{"compound": "In4PSb3", "space_group": "Pmm2", "method": "MACE-MPA-0 (machine-learned potential)", "formation energy [eV/atom]": -0.13}
{"compound": "CABB double perovskite", "system": "under biaxial strain of -2.4% in the (001) plane", "method": "GGA-PBE", "energy relative to the unstrained cell [meV/atom]": 5.387, "mean in-plane stress, positive in tension [GPa]": -1.025}
{"compound": "cubic perovskite lanthanum aluminum oxide", "system": "+3.38% shear, axes [001] and [110]", "method": "GGA-PBEsol", "remark": "without LO-TO splitting", "highest zone-center phonon frequency [cm-1]": 692}
{"compound": "SnSiC2", "space_group": "P-4m2", "system": "under biaxial strain of +0.5% in the (100) plane", "method": "GGA-PBEsol", "lowest optical phonon at the zone centre (negative if imaginary) [cm⁻¹]": 229.5, "mean electronic relative permittivity": 8.552, "long-wavelength refractive index (mean over directions)": 2.924}
{"compound": "Fe2Co2Pd", "space_group": "I4mm", "system": "under biaxial strain of +1.5% in the (100) plane", "method": "LDA", "density of states within about 0.2 eV of the Fermi level [states/eV per atom]": 0.850, "spin polarisation near the Fermi level [%]": -34.55, "largest spin moment on one atom [μB]": 2.649, "energy relative to the unstrained cell [meV/atom]": 5.069, "mean in-plane stress, positive in tension [GPa]": 4.792}
{"compound": "FeMnPdNi", "space_group": "Pmmm", "system": "lattice parameters set to FePtPdNi values", "method": "PW91", "density of states within about 0.2 eV of the Fermi level [states/eV per atom]": 0.978, "mean Fermi velocity [10⁵ m/s]": 3.303, "spin polarisation near the Fermi level [%]": -63.89, "largest spin moment on one atom [μB]": 3.575}
{"compound": "WMoSSe3", "space_group": "Cm", "method": "PBE+D3(BJ)", "volume [Å³/atom]": 19.2}
{"compound": "TaWSi4", "space_group": "Cmmm", "system": "-1.5% uniaxial deformation along [001]", "method": "GGA-PBEsol", "lattice constant a [Å]": 4.570, "lattice constant b [Å]": 7.994, "lattice constant c [Å]": 4.500, "density [g/cm³]": 9.640, "mean distance to the nearest neighbour [Å]": 2.613, "shortest distance from Si to its first shell of neighbours [Å]": 2.611}
{"compound": "ZrSi2Ge3", "space_group": "I-4m2", "method": "MACE-MPA-0 (machine-learned potential)", "lowest optical phonon at the zone centre (negative if imaginary) [cm⁻¹]": 41.09}
{"compound": "TiCo2Cu", "space_group": "P3m1", "method": "r²SCAN", "density of states within about 0.2 eV of the Fermi level [states/eV per atom]": 0.617, "mean Fermi velocity [10⁵ m/s]": 3.437, "spin polarisation near the Fermi level [%]": -28.10, "largest spin moment on one atom [μB]": 1.898}
{"compound": "beta′-AgCd", "method": "WC", "density of states within about 0.2 eV of the Fermi level [states/eV per atom]": 0.253, "mean Fermi velocity [10⁵ m/s]": 15.17}
{"compound": "Ti2GaAl", "space_group": "Cmmm", "method": "r²SCAN", "density of states within about 0.2 eV of the Fermi level [states/eV per atom]": 0.719, "mean Fermi velocity [10⁵ m/s]": 3.688}